Formula	System	Method	Remark	Core-level O 1s binding energy (from the Fermi level, calibrated to one measured line) [eV]
Ti₃AlC(001)/a-HfO₂/Ti₃AlC(001) MIM structure	mean line of the regular O atoms 3 to 5.5 Å from the metal in the amorphous HfO2 in a stack	PBEsol ΔSCF on r²SCAN geometries	one small model of the interface; the oxide's binding energies are probably too high	531.46